DFT results

Q: What does HSE06 on r2SCAN geometries give for R3m InGaZnO₄ with 11.1% of the Ga atoms replaced by Hf (1.4×10²¹ cm⁻³) (crystal with Ga and Zn in separate layers, periodic array of neutral dopants, at the undoped r2SCAN lattice, no spin-orbit coupling) (remark: not checked against measurements)?
A: The Fermi level position above the CBM (pristine host, same electron density, compensating jellium) is 1.374 eV.